Calculated properties

compound  space group  case  method  remark  result
wurtzite GaN  P63mc  Mg on Ga's site next to interstitial F, charge -1, spin 1/2, about Cs symmetry, nucleus: F with 1 Mg at 1.85 Å, part of the defect, 2.18 Å from the atom with the most spin  r2SCAN on HSE06 geometries  in a test radical the isotropic part was over 25% off the all-electron value  isotropic ¹⁹F hyperfine coupling a 288 MHz; axial ¹⁹F hyperfine coupling b (A∥ = a + 2b) 160 MHz
hydroxylated monoclinic ZrO2(-111), with 4.5 bridging OH per nm²  -  reaction O-H* + SiH2Cl2 → O-SiH2Cl* + HCl (first ligand exchange), 1.33 nm² cell  r2SCAN+rVV10  the saddle covers only part of the step  Bader charge of the reacting O atom at the transition state -1.48 e; Bader charge of the reacting H atom at the transition state 0.62 e; Bader charge of the reacting Si atom at the transition state 2.95 e; Bader charge of the reacting Cl atom at the transition state -0.76 e